When an F atom (bonded to C; F-C 1.33 Å; one of 6 alike) of intact adsorbed octafluorocyclobutane on pristine β-Si3N4(0001) (adsorbed at an areal density of 0.67/nm²) is calculated with r2SCAN+rVV10 (remark: the surface is metastable, as it has a lower form; at best metastable, as a reacted form is lower), the height above the adsorbate-free surface's top heavy atom is 4.9 Å.
When a Cl atom (in Cl3Si; bonded to Si, and to Mg of the surface; Cl-Si 2.19 Å, Cl-surface Mg 2.67 Å; one of 2 alike) of the adsorbed product of the step Si2Cl6 → SiCl3* + SiCl3* (SiCl3 = trichlorosilyl) on clean MgO(100) (adsorbed at an areal density of 0.71/nm²) is calculated with r2SCAN+rVV10 (remark: the product may have lower forms), the height above the adsorbate-free surface's top heavy atom is 2.7 Å.
We ran r2SCAN+rVV10 on an O atom (in C12H9Co2O6; bonded to C; O-C 1.18 Å) of reacted dicobalt hexacarbonyl tert-butylacetylene (split into C12H9Co2O6 (on O and Ru) and H (on Ru)) on Ru(0001), with a quarter layer of O in hcp hollows (2×2) (coverage 0.57 per nm²) (remark: other products may be lower) and found that its height above the adsorbate-free surface's top heavy atom is 1.4 Å.
We ran r2SCAN+rVV10 on a Cl atom (in ClMoO2; bonded to Mo) of the adsorbed product of the step O-H* + MoO2Cl2 → O-MoO2Cl* + HCl on hydroxylated anatase TiO2(001), with 4.7 terminal OH per nm² (coverage 0.78 per nm²) (remark: the real surface's full reconstruction is left out; the product may have lower forms) and found that its height above the adsorbate-free surface's top heavy atom is 2.4 Å.
When a C atom (bonded to H and 2 C; one of 4 alike) of intact adsorbed RuCp2 on pristine (001) facet of C54-type TiSi2 (adsorbed at an areal density of 0.64/nm²) is calculated with r2SCAN+rVV10 (remark: the thin slab distorts; the surface is metastable, as it has a lower form; partly dissociated, with a bond stretched by over 18%; a bond of the surface opens), the height above the adsorbate-free surface's top heavy atom is 2.5 Å.
When a Hf atom (bonded to 3 N, H and C, and to 3 Rh of the surface) of intact adsorbed HfCp(NMe2)3 on adsorbate-free Rh(111) (adsorbed at an areal density of 1.01/nm²) is calculated with r2SCAN+rVV10 (remark: partly dissociated, with a bond stretched by over 18%), the height above the adsorbate-free surface's top heavy atom is 2.4 Å.
We ran r2SCAN+rVV10 on an O atom (in C4H12O4Ti; bonded to C and Ti; O-C 1.40 Å, O-Ti 1.77 Å) of reacted Ti(OMe)4 (turned into C4H12ClO4Ti (with Cl from the slab, on Si)) on Si(100)-(2×1), with one Cl on each dimer atom (coverage 0.85 per nm²) (remark: other products may be lower) and found that its height above the adsorbate-free surface's top heavy atom is 2.2 Å.